DFT results

Task: estimate the LAK on r2SCAN geometries result for an O atom (neighbours Ga at 1.85 Å (which has 4 O), Ga at 1.99 Å (5 O), In at 2.23 Å (6 O), In at 2.47 Å (5 O); 3.33 Å from the defect) at an O vacancy (charge +2; the missing O was bonded to 2 Ga and 1 Zn; nearest metals Zn at 2.3 Å, Ga at 2.5 Å, Ga at 2.7 Å, In at 3.3 Å and Ga at 3.8 Å) in a-InGaZnO4 (low density, 5.24 g/cc) (remark: such values missed their lab check; a learned potential made the glass; includes a lasting rearrangement of the glass).
Answer: NQCC C_Q for ¹⁷O -2.62 MHz and EFG asymmetry parameter η 0.54